Simulation summary

| Formula | Symmetry | Method | Computed energy band gap [eV] |
|---|---|---|---|
| Ru-Ti-Sn compound RuTiSn | P6$_3$/mmc | DFT-PBEsol | 0.00 |